{"formula": "bare Cu(100) surface", "case": "ordered monolayer of the phosphonic acid C12H11O3P (R-PO(OH)2 → RPO3H* + ½ H2, R = biphenyl-4-yl), 5.26 molecules per nm², 2 per cell", "xc": "optB88-vdW on rev-vdW-DF2 geometries", "remark": "not checked against measurements; noisy by about 0.05 eV", "work function of the bare surface [eV]": 4.84}